Calculated properties

| formula | system | functional | remark | ⁶⁹Ga quadrupole coupling constant [MHz] | integrated spin magnetization in the atom's Voronoi volume [electrons] |
|---|---|---|---|---|---|
| GaN | substitutional O on the N site paired with a Ga-site vacancy (O_N–V_Ga), charge 0, spin 1, about Cs symmetry, nucleus: Ga with 4 N at 1.92 to 1.95 Å, 1.92 Å from the atom with the most spin, mean of 2 alike, the lower in isotropic coupling's size of 2 such | PBEsol on HSE06 geometries | the ground state is unsure | 10.2 | -0.001 |